Simulation summary

formula	system	functional	remark	result
NH adsorbate on the (101) surface of α-cristobalite SiO2 bearing 2.4 Me3SiO– and 2.4 OH groups per nm²	coverage 0.61 per nm², reacted: CH4N (with CH3 from the surface, on Si)	r2SCAN+rVV10	not checked against measurements; one of several forms of this termination; other products may be lower	energy change on reactive adsorption of the gas-phase molecule (negative if exothermic) -4.44 eV
transfer of one nitrogen atom from adsorbed CH3C(CH2)(CH3)N to the Mo/N-terminated β-Mo2N(001) surface to leave adsorbed CH3C(CH2)CH3	-	harmonic transition-state theory on rev-vdW-DF2	this method missed its lab check on barriers	log10(k_f/s⁻¹) at 200 °C 5.5; log10(k_f/s⁻¹) at 300 °C 7.0; log10(k_f/s⁻¹) at 400 °C 8.1; log10(k_rev/s⁻¹) at 300 °C, per site at unit coverages 2.4
an isolated pair of neutral Li and S atoms	lowest electronic state found, relative to the separate atoms	scalar-relativistic ωB97M-V	not checked against measurements	potential energy of interaction with the atoms 0.25 Å apart 805.7 eV; potential energy of interaction with the atoms 0.3 Å apart 568.8 eV; potential energy of interaction with the atoms 0.35 Å apart 408.7 eV; potential energy of interaction with the atoms 0.4 Å apart 296.7 eV; potential energy of interaction with the atoms 0.45 Å apart 217.5 eV; potential energy of interaction with the atoms 0.5 Å apart 161.2 eV
Si(111) with one H bonded to every outermost Si atom	etch step (*Si)GeH(OH)2 → *SiH + Ge(OH)2(g) (Ge(OH)2 leaving), simulation cell with a 1.15 nm² cross-section parallel to the surface	transition-state theory on rev-vdW-DF2//r2SCAN+rVV10	r2SCAN+rVV10 missed its lab check on barriers	log10[k(25 °C)/s⁻¹] for crossing the barrier -13.3; log10[k(250 °C)/s⁻¹] for crossing the barrier -2.0; log10[k(600 °C)/s⁻¹] for crossing the barrier 3.9
electron-attachment-induced CN loss from gas-phase CHF2CN giving CHF2⁻	parent molecule: difluoroacetonitrile	B2GP-PLYP-D3(BJ)//ωB97X-D3(BJ)	not checked against measurements	thermochemical threshold at 0 K 4.31 eV
the reaction MoCl4* → MoCl3* + Cl* on Mo(110) precovered with 5.3 Cl per nm²	1.12 nm² cell	rev-vdW-DF2	this method missed its lab check on clean surfaces' barriers; the layer rearranges into a higher form than its reference, and a lower one may exist; further bonds break past the saddle	apparent activation barrier, referenced to the gas-phase reactant -3.58 eV; difference in gas-referenced transition-state energy between the covered and clean surfaces (covered − clean) 2.00 eV
aqueous Si(OSiH3)2(OH)-OSiH3 + H3PO4 reaction (Si–O cleavage, SiO2 cluster model)	3 additional explicit H₂O, etchant at 1 mol L⁻¹, associative reaction path	PBE0-D3(BJ)/SMD//B3LYP-D4	this method missed its lab check	free energy of activation ΔG_act (25 °C, max. rise from reactants or any prior minimum) 75.9 kJ/mol; common logarithm of the transition-state theory (TST) rate per bond per second in 1 molar etchant at 25 °C -0.5
SiH2I2 adsorbed on the Si-precovered (2.6 nm⁻²), Ni/Si-terminated (111) surface of NiSi	1.16 nm² of surface per periodic cell	rev-vdW-DF2	-	I–Si bond length in the adsorbate 2.46 Å; Si–H bond length in the adsorbate 1.49 Å
B20 cobalt monosilicide	Pd atom occupying a Co lattice site (PdCo)	GGA-PBEsol	not checked against measurements	P_min, lowest principal value of the elastic dipole tensor P_ij (P > 0 for expansion) 8.3 eV; intermediate eigenvalue of the elastic dipole tensor (positive for lattice expansion) 8.3 eV; largest eigenvalue of the defect force-dipole tensor (positive when the defect expands the lattice) 10.7 eV
amorphous InGaZnO4	O atom (bonded to 2 In and 1 Ga; 3.34 Å from the defect) at an O vacancy holding one H (charge -1; as H on metal; the missing O was bonded to 3 In and 1 Ga; nearest metals Ga at 1.5 Å, Zn at 1.9 Å, Ga at 2.2 Å, Zn at 3.2 Å and Ga at 3.3 Å)	LAK on r2SCAN geometries	such values missed their lab check; a learned potential made the glass; metals trap two of the electrons, and in HSE06 such forms are almost never as stable as charge +1	¹⁷O C_Q 4.95 MHz
CCHCHC(ads) → CHCHC(ads) + C(ads) on Ru(10-11)	-	rev-vdW-DF2	not checked against measurements	reaction energy for separately adsorbed reactants and products -0.18 eV
gaseous AlMe2(iBu)	name: isobutyldimethylaluminium	ωB97M-V//ωB97X-D3(BJ)	not checked against measurements; the ion is at best metastable	adiabatic electron affinity -0.14 eV; vertical photodetachment energy of the anion 0.57 eV